With WC, we obtain for TiNiO3 (R3c) (remark: not the ground state) a highest spin moment of any atom of 1.508 μB. When TiNiO3 (R-3) is measured, the ordered moment is 2.3 μB (for Ni, neutron diffraction).
Calculations on the (1 0 0) surface of MgSnFeF6 (C2) (5.3 Å thick) with r²SCAN+rVV10 yield a highest spin moment of any atom of 3.452 μB.
Calculations on BaCuCrTe3 (P2_1/m) with HISS yield a highest spin moment of any atom of 3.546 μB.
Calculations on the (0 1 0) surface of Hf2WTiO8 (Cmm2) (10.1 Å thick) with DFT-HSE06 yield a highest spin moment of any atom of 0.632 μB.
With DFT-PBEsol, we obtain for Na2UO3 (C2/m) a highest spin moment of any atom of 1.561 μB.
With BEEF-vdW, we obtain for Mn2CoAl (F-43m) (remark: doubtful: the moment doesn't fit the electron count, so bands are partly filled on this k-mesh) a highest spin moment of any atom of 3.145 μB.
Calculations on BaCaIr2O8 (C2) with DFT-HSE06 yield a highest spin moment of any atom of 0.525 μB.
With DFT-r2SCAN, we obtain for Cu substituting for Co in FrCoF3 (P6_3/mmc) (1 out of 6) (remark: doubtful: the run may have ended in a false, metastable or unconverged electronic or spin state) a highest spin moment of any atom of 2.773 μB.
With DFT-HSE06, we obtain for the (1 1 0) surface of SrFe2ZrO6 (Pmn2_1) (8.8 Å thick) (remark: not the ground state) a highest spin moment of any atom of 4.053 μB.
With DFT-r2SCAN, we obtain for Cd substituting for In in Sr3InCrO6 (R-3c) (1 out of 4) (remark: not the ground state; doubtful: the run may have ended in a false, metastable or unconverged electronic or spin state) a highest spin moment of any atom of 2.460 μB.
Calculations on the (11-20) surface of PbRuTeO6 (P312) (5.3 Å thick) with HLE16 yield a highest spin moment of any atom of 0.000 μB.
With vdW-DF2, we obtain for LiSc2RuO6 (P21/c) (remark: not the ground state) a highest spin moment of any atom of 1.942 μB.
With MS-PBEl, we obtain for MnGeCl4 (C2/m) a highest spin moment of any atom of 4.537 μB.
Calculations on a neutral vacant Cl site in CsScCdCl6 (P312) (periodic cell with 27 atoms) with DFT-r2SCAN (remark: doubtful: the cell's symmetry or starting geometry may have kept it from a lower structure) yield a highest spin moment of any atom of 0.309 μB.
With DFT-PBEsol, we obtain for NaAgMnTe2 (P3m1) (remark: not the ground state) a highest spin moment of any atom of 4.311 μB.
With DFT-r2SCAN, we obtain for the (1 1 0) surface of LiVSi2O6 (C2/c) (12.5 Å thick) a highest spin moment of any atom of 1.608 μB.
With DFT-r2SCAN, we obtain for a neutral vacant W site in YWN3 (Cmcm) (periodic cell with 30 atoms) (remark: doubtful) a highest spin moment of any atom of 1.476 μB.
With DFT-HSE06, we obtain for the (11-20) surface of potassium chromite (P6_3/mmc) (4.6 Å thick) (remark: not the ground state) a highest spin moment of any atom of 2.659 μB.
Calculations on the (0 1 0) surface of CoTiRhSe4 (Cm) (7.0 Å thick) with DFT-HSE06 yield a highest spin moment of any atom of 2.374 μB.
With PBEsol+SOC, we obtain for Mg4NiO5 (C2/m) a highest spin moment of any atom of 1.520 μB and a maximum magnitude of the site-projected orbital moment of 0.132 μB.
Calculations on the (0001) surface of Ti3Pd4In2 (P-3m1) (8.5 Å thick) with DFT-r2SCAN (remark: doubtful) yield a highest spin moment of any atom of 0.112 μB.
With HISS, we obtain for the (1 0 1) surface of La3Cr2N6 (I4/mmm) (7.5 Å thick) (remark: doubtful) a highest spin moment of any atom of 1.808 μB.
With r²SCAN+rVV10, we obtain for a neutral As vacancy (site 2 of 4) in Ga2Al5BAs8 (Fmm2) (32-atom cell) a highest spin moment of any atom of 0.138 μB.
With vdW-DF2, we obtain for the (010) surface of In2MnNiO6 (P21/c) (5.3 Å film) a highest spin moment of any atom of 2.624 μB.
Calculations on a neutral vacant Ti site (next to 2 C and 4 N) in CrTiCN (P-1) (periodic cell with 32 atoms) with DFT-r2SCAN (remark: doubtful: the cells may differ in a second way, such as a distortion that only some of them made, so their differences needn't come from the stated change) yield a highest spin moment of any atom of 2.332 μB.
Calculations on H4CoO2Br2 (C2/m) with DFT (LDA) yield a highest spin moment of any atom of 2.407 μB.
With DFT-PBEsol, we obtain for MnCu2TeO6 (R3) (remark: doubtful) a highest spin moment of any atom of 2.365 μB.
With DFT-r2SCAN, we obtain for N substituting for O (site 2 of 3) in KLaTi2O6 (P4/mmm) (16.7% N) (remark: doubtful) a highest spin moment of any atom of 0.555 μB.
With DD-RSH-CAM, we obtain for a neutral vacant N site in K2NaAg3C6N6 (P-31m) (periodic cell with 36 atoms) (remark: doubtful: differences from other cells or methods may come from unequal k-meshes, smearings or other settings) a highest spin moment of any atom of 1.201 μB.
Calculations on Na3Mn2SbO6 (C2/m) with vdW-DF2 yield a highest spin moment of any atom of 4.384 μB.
Calculations on CrAsTe (Pca21) with HSE12 yield a highest spin moment of any atom of 3.277 μB.
With HSE03, we obtain for SmOBr (P4/nmm) a highest spin moment of any atom of 4.884 μB.